Computed values

* monoclinic Pt3Si(0 1 0), 11.7 Å film: r2SCAN+SOC work function 5.14 eV